r²SCAN gives the Pd-Cu-Ag compound PdCu6Ag in P4/mmm an imaginary part of the interband dielectric function at 0.5 eV of 68, an imaginary part of the interband dielectric function at 0.75 eV of 91, an imaginary part of the interband dielectric function at 1 eV of 28, an imaginary part of the interband dielectric function at 1.25 eV of 14, an imaginary part of the interband dielectric function at 1.5 eV of 13 and an imaginary part of the interband dielectric function at 2 eV of 11. r²SCAN gives Cs2S5O16 in P21 a per-atom electron population of the occupied Cs(5p) states of 6.0, a centre of gravity of the occupied Cs 5p states with respect to the top of the valence band of -5.06 eV, a per-atom electron population of the occupied S(3p) states of 1.4, a centre of gravity of the occupied S 3p states with respect to the top of the valence band of -6.07 eV, a per-atom electron population of the occupied O(2p) states of 4.7 and a centre of gravity of the occupied O 2p states with respect to the top of the valence band of -2.94 eV.